Calculated properties

Compound; Symmetry; Functional; E_f [eV/atom]
ScYO₃; Pmn2₁, orthorhombic; DFT-r2SCAN; -3.72